DFT results

crystal & space group & case & theory & result \\
\hline
PdScTe$_3$ & Cmcm, orthorhombic & - & r²SCAN+rVV10 & net magnetic moment 0.00 μB/atom \\
FrHgSb(0001) surface & P6$_3$/mmc, hexagonal & - & r²SCAN+rVV10 & work function 1.49 eV \\
FeRhO3 & P63/mmc & transition: Néel & HSE06 fit to orders & Curie-Weiss temperature by the fit to orders in HSE06 -1517 K \\
GeRu2O5 & Cmc21 & - & DFT (r2SCAN) & volume 10.3 Å³/atom \\
Li$_5$NbO$_4$ & P1, triclinic & - & DFT (r2SCAN) & volume 8.9 Å³/atom \\
Mn$_3$Au & P4/mmm, tetragonal & double counting: fixed, kelvin: 600 & PBEsol+DMFT at 600 K with a fixed double counting, paramagnetic & paramagnet's gap by DMFT 0.0 eV; paramagnet's largest lasting local moment along one axis by DMFT 3.70 μB; largest instantaneous local moment along one axis by DMFT 3.83 μB \\
Li$_2$Nb$_3$O$_3$ & Cm, monoclinic & - & DFT (r2SCAN) & density 6.33 g/cm³; energy above competing phases 54 meV/atom; cohesive energy 5.80 eV/atom; states at Fermi level 0.29 per eV per atom \\
Ti$_3$NbP$_5$ & P3m1, trigonal & - & r²SCAN+rVV10 & net magnetic moment 0.00 μB/atom \\